Computed values

Ba5Pt2In (space group Immm) by r²SCAN => interband ε2 (3 eV) 5.8, interband ε2 (5 eV) 4.3
MgHfIr2 (space group Fm-3m) by r²SCAN => interband ε2 (0.5 eV) 86, interband ε2 (0.75 eV) 76, interband ε2 (1 eV) 64, interband ε2 (1.25 eV) 52, interband ε2 (1.5 eV) 39, interband ε2 (2 eV) 14
SrIr3 (space group R-3m) by r²SCAN => interband ε2 (0.5 eV) 101, interband ε2 (0.75 eV) 73, interband ε2 (1 eV) 51, interband ε2 (1.25 eV) 40, interband ε2 (1.5 eV) 37, interband ε2 (2 eV) 30
CrFe4 (space group Fmmm) by r²SCAN => interband ε2 (3 eV) 21, interband ε2 (5 eV) 6.7